Simulation summary

[GGA-PBEsol] Cl impurity at the Σ9 (221)[11̄0] symmetric tilt grain boundary in face-centered cubic Rh, one segregated atom for every 0.87 nm² of boundary (remark: only its sign in r2SCAN was checked against measurements): Rice-Wang change in cleavage work per impurity atom (negative when embrittling), impurity left in place on cleavage = -2.74 eV